Compound & Case & Theory & Remark & Result \\
\hline
gaseous Zn(OtBu) & name: (tert-butoxo)zinc & B2GP-PLYP-D3(BJ)//ωB97X-D3(BJ) & not checked against measurements; the ion is at best metastable & adiabatic IE 7.98 eV \\
gaseous FeCp(CO)2 & name: dicarbonyl(cyclopentadienyl)iron & B2GP-PLYP-D3(BJ)//ωB97X-D3(BJ) & this method's mean absolute error is over its lab check's limit; spin-contaminated & adiabatic IE 7.51 eV \\
gaseous RhS2 & name: rhodium disulfide & B2GP-PLYP-D3(BJ)//ωB97X-D3(BJ) & not checked against measurements; a ground state's spin is unsure; a species has a lower, rearranged form & adiabatic IP (cation undergoes rearrangement) 7.66 eV; vertical electron affinity (VEA) 2.51 eV \\
gaseous YCl2(CO) & name: carbonyldichloroyttrium & ωB97M-V//ωB97X-D3(BJ) & not checked against measurements & adiabatic IE 6.48 eV \\